Computed values

| formula | symmetry | theory | result |
|---|---|---|---|
| Sc2Ta4Sn3C3 | C2/c | r²SCAN | number of electrons in occupied 5p states per Sn atom 2.8; occupied Sn 5p band center relative to the Fermi level -3.78 eV; number of electrons in occupied 2p states per C atom 3.3; occupied C 2p band center relative to the Fermi level -4.49 eV |
| Al1 F6 Pu1 | Fm-3m | r²SCAN+U | number of electrons in occupied 3p states per Al atom 0.5; occupied Al 3p band centre relative to the VBM -6.87 eV; number of electrons in occupied 6d states per Pu atom 0.9; occupied Pu 6d band centre relative to the VBM -5.86 eV; number of electrons in occupied 5f states per Pu atom 5.2; occupied Pu 5f band centre relative to the VBM -0.42 eV |